According to DFT (r2SCAN), CaSi2 (I41/amd) (r2SCAN structure) has a ρλ along the a axis at constant λ of 18.5 ×10⁻¹⁶ Ω m², a (ρ₀λ)_c, constant mean free path of 32.0 ×10⁻¹⁶ Ω m² and a ρλ (constant λ, from direction-averaged σ) of 21.5 ×10⁻¹⁶ Ω m².
According to LAK, Y5Ir3 (P63/mcm) (r2SCAN structure) (remark: the structure isn't fully relaxed) has a ρλ along the a axis at constant λ of 36.4 ×10⁻¹⁶ Ω m², a (ρ₀λ)_c, constant mean free path of 24.8 ×10⁻¹⁶ Ω m² and a ρλ (constant λ, from direction-averaged σ) of 31.5 ×10⁻¹⁶ Ω m².
At the DFT-PBEsol level, PtAg3 (Pm-3m) (remark: not checked against measurements) shows a ρλ at constant λ of 9.75 ×10⁻¹⁶ Ω m².
According to LAK, Y4Rh9Si5 (R-3m) (r2SCAN structure) has a ρλ along the a axis at constant λ of 31.3 ×10⁻¹⁶ Ω m², a (ρ₀λ)_c, constant mean free path of 12.2 ×10⁻¹⁶ Ω m² and a ρλ (constant λ, from direction-averaged σ) of 20.6 ×10⁻¹⁶ Ω m².
At the DFT (r2SCAN) level, Ca2Pd2Ga (C2/c) (r2SCAN structure, axes b < c < a) shows a ρλ (constant λ, from direction-averaged σ) of 35.3 ×10⁻¹⁶ Ω m².
According to LAK, YRu2Ge2 (I4/mmm) (r2SCAN structure) has a ρλ along the a axis at constant λ of 18.5 ×10⁻¹⁶ Ω m², a (ρ₀λ)_c, constant mean free path of 10.6 ×10⁻¹⁶ Ω m² and a ρλ (constant λ, from direction-averaged σ) of 14.8 ×10⁻¹⁶ Ω m².
According to hybrid DFT (HSE06), KIn4 (I4/mmm) (r2SCAN structure) has a ρλ along the a axis at constant λ of 17.6 ×10⁻¹⁶ Ω m², a (ρ₀λ)_c, constant mean free path of 68.0 ×10⁻¹⁶ Ω m² and a ρλ (constant λ, from direction-averaged σ) of 23.4 ×10⁻¹⁶ Ω m².
At the LAK level, fluorite-type NbH2 (Fm-3m) (r2SCAN structure) shows a ρλ at constant λ of 8.07 ×10⁻¹⁶ Ω m².